{"compound": "Pr2Ti2O5S2", "space_group": "#139", "method": "r2SCAN", "density ρ [g/cc]": 4.96, "energy above the lowest-energy combination of other phases [meV atom⁻¹]": -17}
{"compound": "tsumoite (bismuth monotelluride)", "method": "vdW-DF-cx", "density ρ [g/cc]": 8.23, "energy above the lowest-energy combination of other phases [meV atom⁻¹]": 7, "DOS at the Fermi level [per eV per atom]": 0.02, "measured": "density 8.16 g/cm³ (tsumoite, measured specific gravity)"}
{"compound": "SnBi2", "space_group": "#166", "method": "r2SCAN", "density ρ [g/cc]": 7.78, "crystal binding energy relative to isolated atoms [eV atom⁻¹]": 2.57, "DOS at the Fermi level [per eV per atom]": 0.102}
{"compound": "weissbergite (thallium antimony disulfide)", "method": "r2SCAN", "density ρ [g/cc]": 5.79, "energy above the lowest-energy combination of other phases [meV atom⁻¹]": -28, "crystal binding energy relative to isolated atoms [eV atom⁻¹]": 3.05, "measured": "density 5.79 g/cm³ (weissbergite)"}
{"compound": "LiNiB", "space_group": "#180", "method": "PBE", "density ρ [g/cc]": 4.27, "crystal binding energy relative to isolated atoms [eV atom⁻¹]": 4.48, "DOS at the Fermi level [per eV per atom]": 0.18}
{"compound": "Al3CrO6", "space_group": "#155", "method": "r2SCAN+U", "density ρ [g/cc]": 4.32, "energy above the lowest-energy combination of other phases [meV atom⁻¹]": 8}
{"compound": "Hf3Ge2", "space_group": "#127", "method": "r2SCAN", "density ρ [g/cc]": 12.06, "energy above the lowest-energy combination of other phases [meV atom⁻¹]": -15, "crystal binding energy relative to isolated atoms [eV atom⁻¹]": 6.13, "DOS at the Fermi level [per eV per atom]": 0.60}
{"compound": "In6RuO12", "space_group": "#148", "method": "r2SCAN", "density ρ [g/cc]": 7.02, "energy above the lowest-energy combination of other phases [meV atom⁻¹]": 39, "crystal binding energy relative to isolated atoms [eV atom⁻¹]": 4.50}
{"compound": "rubidium iron tetrafluoride (RbFeF4)", "space_group": "#123", "method": "r2SCAN+U", "density ρ [g/cc]": 3.71, "energy above the lowest-energy combination of other phases [meV atom⁻¹]": 18}
{"compound": "LiGdSn2", "space_group": "Cmcm", "method": "PBE", "density ρ [g/cc]": 6.92, "energy above the lowest-energy combination of other phases [meV atom⁻¹]": 64, "crystal binding energy relative to isolated atoms [eV atom⁻¹]": 3.41, "DOS at the Fermi level [per eV per atom]": 0.59}
{"compound": "BaTeCl6", "space_group": "#176", "method": "r2SCAN+rVV10", "density ρ [g/cc]": 3.20, "energy above the lowest-energy combination of other phases [meV atom⁻¹]": 85, "crystal binding energy relative to isolated atoms [eV atom⁻¹]": 3.13}
{"compound": "ScTh2PS4", "space_group": "Pbam", "method": "r2SCAN", "density ρ [g/cc]": 6.22, "energy above the lowest-energy combination of other phases [meV atom⁻¹]": 119, "crystal binding energy relative to isolated atoms [eV atom⁻¹]": 5.92, "DOS at the Fermi level [per eV per atom]": 0.06}